Calculated properties

DD-PBE0 on HSE06 geometries run on rutile SnO2 [P42/mnm], O vacancy defect, charge +1, spin 1/2, about C2v symmetry, nucleus: Sn with 6 O at 2.05 to 2.09 Å, 3.7 Å from the atom with the most spin, mean of 4 alike (remark: the isotropic part lacks core polarization) finished: a_iso(¹¹⁹Sn) = -238 MHz, anisotropic ¹¹⁹Sn hyperfine coupling constant b (A∥ = a + 2b) = -3.43 MHz
optB88-vdW//PBE0-D3(BJ) run on gas-phase reaction SiCl3N(C(CH3)(NCH3))(CH3) → CH3NC(CH3)NCH2 + SiHCl3 (remark: not checked against measurements) finished: ΔH_298K of reaction = 196.5 kJ mol⁻¹
DD-r2SCAN run on alpha-quartz SiO2 [P3221], Cu on Si's site, in its lowest form at each charge (remark: a doubtful electronic state; not checked against measurements) finished: (1-/0) charge transition level above the VBM = 3.38 eV, pressure coefficient of the (0/-1) charge transition level with respect to the valence band edge = 2 meV/GPa, pressure dependence of the (0/-1) level depth below EC, d(EC − ET)/dP = 127 meV/GPa
RPBE//rev-vdW-DF2 run on decomposition of surface-bound AlH2F to surface-bound AlH2 and fluorine adatom on Rh(111) (remark: this method puts whole depositions too far uphill; a bond is so stretched that an adsorbate may be little more than its pieces) finished: ΔE_rxn (species adsorbed separately) = 2.36 eV
PBE0-D3(BJ)//ωB97X-D3(BJ) run on gaseous AlMe(OSiMe3), name: methyl(trimethylsiloxo)aluminium (remark: not checked against measurements) finished: IP_vert = 7.23 eV, adiabatic ionization potential with rearrangement of the cation = 6.15 eV, vertical electron affinity = 0.72 eV, electron affinity (adiabatic) = 1.04 eV, first VDE of the corresponding monoanion = 1.39 eV
rev-vdW-DF2 run on cleavage of iodine from surface-bound TaI4, with TaI3 and I both staying adsorbed, on TaSi2(10-12) terminated by silicon (remark: this method puts whole depositions too far uphill; the surface itself rearranges) finished: ΔE_rxn (species adsorbed separately) = -0.52 eV
HSE06 (relaxed in HSE06) run on N_O defect in amorphous InGaZnO4 with a low mass density of 5.24 g cm⁻³, at an O site originally bonded to Zn at 2.00 Å, In at 2.04 Å, In at 2.05 Å (remark: a learned potential made the glass; not checked against measurements, and a related check on crystals missed; one site in one model) finished: (0/1+) charge transition level below the CBM = 0.58 eV, (1-/0) charge transition level below the CBM = 0.86 eV, (1-/1+) charge transition level above the VBM = 1.76 eV, (0/1+) charge transition level above the VBM = 1.90 eV, (1-/0) charge transition level above the VBM = 1.62 eV
GGA-PBEsol run on Ru solute at the Σ9 (114)[1-10] STGB in bcc Mo, 1.19 solute atoms per nm² (remark: the same calculation in r2SCAN missed its lab check) finished: min. E_seg, E(most stable segregation site) − E(most stable site in bulk Mo) = -1.11 eV
RPBE//r2SCAN+rVV10 run on W(110) with a terrace F density of 8.0 per nm², etch step *WO2F + *F → WO2F2(g) (the W is an adatom, and takes F from the terrace), 1.13 nm² cell (remark: not checked against measurements; the saddle may be that of another motion) finished: ΔE‡ relative to the initial state = 0.16 eV, energy barrier of the back reaction from the adsorbed products = -0.04 eV, overall activation energy with desorption included, taken as the largest climb from any state to a later one = 1.75 eV
r2SCAN+rVV10 run on hydroxylated (-111) face of monoclinic-phase HfO2 bearing 2.3 terminal and 2.3 bridging OH groups per square nanometer, C atom (bonded to 2 F and C, and to O of the surface) of intact adsorbed hexafluorobutadiene, coverage 0.76 per nm² (remark: a bond of the surface opens) finished: min. C-F bond distance = 1.35 Å, largest bonded C–F distance = 1.41 Å, bonded C–C distance = 1.55 Å, C(adsorbate)-O(surface) bond distance = 1.34 Å, height z (z = 0 at the top heavy atom of the adsorbate-free surface) = 0.6 Å
rev-vdW-DF2 run on surface reaction CHCHC_ads → CHC_ads + CH_ads at the N/Ti-terminated (100) surface of TiN (remark: this method missed its lab check) finished: transition-state energy relative to the adsorbed reactant = 1.78 eV
harmonic transition-state theory on optB88-vdW//rev-vdW-DF2 run on bond scission of adsorbed SiClOH that gives OH* and SiCl* on Si-terminated MoSi2(112) with the tetragonal crystal structure (remark: the same calculation in rev-vdW-DF2 missed its lab check on barriers; the surface itself rearranges) finished: log10(kf/s⁻¹) at 200 °C = 8.0, log10(kf/s⁻¹) at 300 °C = 8.8, log10(kf/s⁻¹) at 400 °C = 9.3, log10 of the reverse rate coefficient in s⁻¹ per surface site at 300 °C, for unit coverages of the reacting species = 7.9
r2SCAN+rVV10 run on polar orthorhombic HfO2 (space group 29) with cation-site Ba at 3.12% and compensating O vacancies on 1.56% of the O sublattice, clamped to the polar phase's (001) plane at +1% biaxial strain, in its own lowest orientation, one quasi-random Hf31BaO63 cell finished: average Bader charge of Ba = 1.53 e, average Bader charge of Hf = 2.73 e, average Bader charge of O = -1.36 e
r2SCAN-D4//ωB97X-D3(BJ) run on electron-impact ion-pair formation of C⁺ and H⁻ from gas-phase CH (remark: not checked against measurements) finished: thermochemical reaction threshold ΔE(0 K) = 14.32 eV
PBEsol + Landauer transport run on N at the Σ9 (221)[1-10] symmetric tilt grain boundary in fcc Ir, interstitial, 4.51 solute atoms per nm² (remark: the same calculation in r2SCAN missed its lab check on pure metals' clean boundaries; may not be converged) finished: excess specific resistance relative to the clean boundary = 0.1 fΩ m², RA product = 0.710 fΩ m², average electron reflection coefficient = 58.4 %, area-normalized Landauer conductance = 0.8220 ×10¹⁵ S/m²
HSE06 ΔSCF on r2SCAN geometries run on monoclinic Ga2O3, Ge-vacancy pair (Ge(Ga)–Vac(Ga)), charge -2, on the Ga site with 4 O at 1.84 to 1.87 Å, atom: O with 2 Ga at 1.84 to 1.93 Å and 1 Ge at 1.94 Å, 1.8 Å from the defect (remark: such values missed their lab check) finished: O 1s binding energy shift with respect to the corresponding site in the pristine bulk = -1.03 eV, O 1s BE shift referenced to the mean over O sites in the pristine host = -0.90 eV